Calculated properties

OFR2 gives a (110)-oriented surface of CuNiTe in F-43m, No. 216 (d_slab = 10.2 Å) a density of states within about 0.2 eV of the Fermi energy of 0.502 states/eV per atom.
GGA-PBEsol gives a (100)-oriented surface of Fe2USi2 in I4/mmm, No. 139 (d_slab = 3.9 Å) (remark: doubtful) a density of states within about 0.2 eV of the Fermi energy of 0.711 states/eV per atom.